formula & symmetry & functional & remark & bulk over shear modulus & longitudinal sound speed [km/s] & transverse sound speed [km/s] & mean sound speed [km/s] & Debye temperature [K] & minimum lattice thermal conductivity [W/(m K)] \\
\hline
srebrodolskite (dicalcium ferrite) & - & r²SCAN+U & - & 2.29 & 7.35 & 3.86 & 4.32 & 555 & 1.6 \\
Ag$_{3}$Ti$_{4}$ & I4/mmm & r2SCAN & metallic, and in good metals electrons carry most of the heat & 2.56 & 4.98 & 2.52 & 2.83 & 327 & 0.84 \\